First-principles data

Within DD-PBE0, a single absorbed water molecule in amorphous InGaZnO4 (as H2O or 2 OH) (at a site beside a void where it rests at charge 0 as two hydroxyls, with O bonded to Ga at 1.83 Å, Zn at 1.92 Å, and O bonded to Ga at 1.91 Å, In at 2.11 Å, Fermi level at the conduction band minimum, against water vapour) (remark: a learned potential made the glass; not checked against measurements, and a related check on crystals missed; without dispersion; one site in one model; includes a lasting rearrangement of the glass) is found to have a formation energy (charge 0) of -1.40 eV.